Calculated properties

crystal	space group	case	functional	ionization potential [eV]
Sc2Zr2O7(010) surface	C2/m	8.9 Å thick film	DFT-PBEsol	6.90
barium sulfate(001) surface	Pnma	7.1 Å thick film	HSE12	8.23
YAl3O6	-	film with its surfaces parallel to the (100) planes, thickness ≈ 10 Å, indices referred to the ordered cell, Lu substituted for the outermost Al	DFT-PBEsol	2.11
yttrium indium oxide(001) surface	Pnma	5.5 Å thick film	DFT-HSE06	6.78